Calculated properties

zinc-blende SiGe, (110) facet, 21.8 Å film, hydrogen-capped | r2SCAN | slab thickness between the outermost non-H nuclei 19.55 Å | minimum interatomic distance excluding H atoms 2.383 Å